Q: What does r2SCAN give for Ti2Si (space group I4/mcm)?
A: The shear modulus is 109 GPa, the Young's modulus (Y) is 263 GPa, the ν is 0.21, the mass per unit volume is 4.44 g/cm^3, the bulk modulus −V(∂P/∂V) is 149 GPa and the A^U is 0.21.

Q: What does r2SCAN give for Ni2PdPt3 (space group P4/mmm)?
A: The shear modulus is 91.8 GPa, the Young's modulus (Y) is 243 GPa, the ν is 0.32, the mass per unit volume is 16.2 g/cm^3, the bulk modulus −V(∂P/∂V) is 230 GPa and the A^U is 0.51.